First-principles data

With DFT (PBE), we obtain for B2 WMo (space group Pm-3m) (-3% uniaxial strain along [111]) a volume of 15.8 Å³/atom.
With DFT (PBEsol), we obtain for spinel hafnium(IV) nitride a lattice constant a of 8.984 Å, a density of 10.84 g/cm³ and a mean distance to the nearest neighbour of 2.099 Å. In the lab, Hf3N4 (cubic (c-Hf3N4), I-43d) shows a density of 13.06 g/cm³.
With DFT (PBE), we obtain for SrSnSe2 (space group Imma) an electron effective mass of 0.12 m_e.
With GLLB-SC, we obtain for ordered GeS0.25Te0.75 (space group #6) ((001) plane strained biaxially by +2.25%, remaining dimensions unchanged) a calculated band gap of 0.81 eV.
Calculations on AlNbO4 (aluminum niobate) (space group #44) with DFT-LDA yield a calculated band gap of 3.63 eV.
Calculations on TaNb3C4 (space group Pmm2) with MACE-MPA-0 (machine-learned potential) yield a bulk modulus of 300 GPa.
With SevenNet-l3i5 (machine-learned potential), we obtain for Cr2MnSb3 (space group #164) (-1% equibiaxial strain in (0001)) a volume of 20.1 Å³/atom.
Calculations on Cd2Zn2Se2TeS (space group P31m) with PET-MAD-S 1.6+D3(BJ) (machine-learned potential) yield a shear modulus (Hill average) of 19.29 GPa, a Young's modulus (Hill average) of 51.76 GPa, a highest zone-centre vibration of the computed cell of 279.9 cm⁻¹ and an energy relative to the P3m1 order of -12.56 meV/atom.
With DFT (PBEsol), we obtain for D022 VPt3 (space group #139) (under uniaxial strain of -3% in the [110] direction, other dimensions fixed) (remark: doubtful) an energy relative to the unstrained cell of 22.67 meV/atom.
With DFT-LDA, we obtain for MnAg (space group Pm-3m) (remark: not the ground state) a density of states within about 0.2 eV of the Fermi level of 0.907 states/eV per atom, a mean Fermi velocity of 3.984 10⁵ m/s, a spin polarisation near the Fermi level of -60.34 % and a largest spin moment on one atom of 3.619 μB.
With HSE06@PBE, we obtain for ZrS2 (zirconium disulfide) (space group #164) a calculated smallest direct gap of 2.569 eV.
With DFT-LDA, we obtain for CoNi3Si4 (space group R3) a density of states within about 0.2 eV of the Fermi level of 0.314 states/eV per atom.
Calculations on a freestanding sheet of AsTaSe4 with r2SCAN meta-GGA (remark: doubtful) yield an ionization potential of 5.50 eV.
With DFT (PBEsol), we obtain for ordered GaP0.25Sb0.5As0.25 (space group #6) an elastic Debye temperature of 303.3 K.
With PET-MAD-S 1.6 (machine-learned potential), we obtain for Li2Pt (space group #191) a formation energy of -0.56 eV/atom.
Calculations on NbReS3Se (space group #156) with PBE+D3(BJ) yield a density of states within about 0.2 eV of the Fermi level of 0.756 states/eV per atom.